Computed values

hexagonal SnZn3RhLa3Ge (P-6, no. 174) by DFT-PBEsol → average volume per atom 22.1 Å3/atom
InAl4P5 (I-4m2), neutral Al-on-In antisite, 50-atom cell by DFT-r2SCAN → average outward breathing displacement of the defect's nearest neighbours -0.145 Å, maximum host-atom displacement 0.145 Å
(10-10)-oriented hexagonal intermetallic EuCdSn surface (P63mc, no. 186), 16.9 Å film by DFT-PBEsol → total magnetic moment per atom 2.37 Bohr magnetons per atom
trigonal intermetallic Ni2Ga2Al (P-3m1, no. 164) by HISS+SOC → calculated band gap 0.00 eV
SrCa5Ga4P8 (C2) by DFT-HSE06 → calculated band gap 1.69 eV
tetragonal scandium aluminum silicide Sc2AlSi2 (P4/mbm, no. 127), Cd replacing Al, 1 in 6 by DFT-r2SCAN → cell length a 6.627 Å, lattice constant c 3.991 Å, mean dopant-site bond length (CN = 4) 2.687 Å, change in average atomic volume 1.130 %
(101)-oriented tetragonal intermetallic Zr4CoPt surface (P4/mcc, no. 124), 8.3 Å film by MVS → near-Fermi-level density of states (DOS, window half-width ≈ 0.2 eV) 0.967 states/eV per atom
MgPbSnSe3 (P3m1), (11-20) surface, 10.3 Å film by DFT-r2SCAN → calculated min. direct gap 0.930 eV
(110)-oriented tetragonal Mg3BN3 surface (P4/mmm, no. 123), 6.5 Å film by HISS → calculated band gap 2.12 eV
(010)-oriented orthorhombic cadmium sulfide CdS surface (Pmmn, no. 59), 19.1 Å film by DFT-r2SCAN → valence band maximum below the vacuum level 6.19 eV [expt.: CdS (P63mc): ionisation energy 7.21 eV]
hexagonal ordered Cs2.5K0.5Bi (P-6m2, no. 187), neutral K antisite on the Cs site (next to 3 Bi and 6 Cs), 32-atom cell by DFT-HSE06 → calculated largest spacing between adjacent energy levels near the Fermi level 0.237 eV, calculated HOMO-LUMO energy gap ΔE_HL 0.237 eV
tetragonal chromium indium sulfide Cr2InS4 (I41/amd, no. 141), Mo replacing Cr, 1 in 8 by DFT-PBEsol → cell length a 7.214 Å, lattice constant c 10.20 Å, mean dopant-site bond length (CN = 6) 2.438 Å, change in average atomic volume -0.321 %
(10-10)-oriented hexagonal In3P2As surface (P63mc, no. 186), 10.9 Å film by mBEEF → valence band maximum below the vacuum level 5.37 eV
rhombohedral W7Mo2Nb12Hf7C21 (R3, no. 146), far pair by HSE12 → near-Fermi-level density of states (DOS, window half-width ≈ 0.4 eV) 0.174 states/eV per atom
6R-TaS2 (R3m, no. 160), Ge replacing S (site 3 of 4), 1 in 16 by rVV10 → near-Fermi-level density of states (DOS, window half-width ≈ 0.4 eV) 0.542 states/eV per atom
Cs2As2P (Fmmm) by PET-OMat-S (machine-learned potential) → average volume per atom 41.0 Å3/atom
hexagonal intermetallic Sr7Au3 (P63mc, no. 186), Ba replacing Sr (site 1 of 3), 7.14% Ba by DFT-r2SCAN → cell length a 11.14 Å, lattice constant c 7.269 Å, mean dopant-site bond length (CN = 3) 3.241 Å, change in average atomic volume 1.415 %
PdNi, (11-20) film, about 8 Å thick, with Pt for the outermost Pd by GAM → total magnetic moment per atom 0.58 Bohr magnetons per atom
(100)-oriented monoclinic indium gallium phosphide In5GaP6 surface (C2, no. 5), 18.5 Å film by DFT (LDA) (remark: doubtful: it includes the strain energy of another functional's geometry) → surface energy γ 0.81 J m-2
ordered SnS1.5Te0.5, neutral Sn-site vacancy (next to 5 S and 1 Te) in a sheet, 36-atom cell, from the pure elements by DFT (LDA) (remark: doubtful: it includes the strain energy of another functional's geometry) → defect formation enthalpy ΔH_f 2.02 eV
tetragonal InTe, Si replacing In (4-fold site), 6.25% Si by DFT-HSE06 (remark: doubtful) → calculated HOMO-LUMO energy gap ΔE_HL 0.000 eV
CaNbB4, (11-20) film, about 8 Å thick, with Sr for the outermost Ca by DFT-HSE06 → electron work function 3.07 eV
(100)-oriented monoclinic intermetallic ScPd6Ga2 surface (C2/m, no. 12), 7.6 Å film by DFT-r2SCAN → electron work function 4.76 eV
monoclinic intermetallic Nb7ReRh8 (C2/m, no. 12), far pair by DFT-PBEsol (remark: doubtful) → defect–defect interaction energy (negative if attractive) 0.181 eV
zirconium tantalum carbide ZrTaC2, film, in (010) orientation,, about 9 Å thick, with W for the outermost Ta by GAM → electron work function 3.39 eV
rhombohedral potassium silver fluoride KAgF6 (R-3m, no. 166), Hg replacing Ag, 1 in 4 by revTPSS → cell spin magnetic moment 1.003 μ_B, maximum local spin moment 0.239 μ_B
monoclinic intermetallic Pd6InSn7 (Cm, no. 8) by PET-OMAD-S (machine-learned potential) → average volume per atom 20.6 Å3/atom
Sr3Cu2In4 (C2/m) by vdW-DF3-opt2 → calculated band gap 0.00 eV
monoclinic In8Te2Se3S3 (Cm, no. 8), freestanding sheet, 1 layer by DFT (LDA) (remark: doubtful) → valence band maximum below the vacuum level 5.50 eV
tetragonal intermetallic Pd4Bi3 (I4/mmm, no. 139) by MACE-MPA-0 (machine-learned potential) → shear modulus (VRH average) 19.36 GPa, E_VRH 54.29 GPa, elastic stiffness constant C11 109.0 GPa, elastic stiffness constant C12 86.00 GPa, elastic stiffness constant C13 79.19 GPa, elastic stiffness constant C33 128.3 GPa
B2 CuPd, Pb replacing Pd, 1 in 16 by DFT-r2SCAN → substitution energy 0.16 eV
tetragonal hafnium niobium antimonide Hf2NbSb (P4/mmm, no. 123), Zr replacing Nb, 1 in 8 by DFT-HSE06 → near-Fermi-level density of states (DOS, window half-width ≈ 0.4 eV) 0.508 states/eV per atom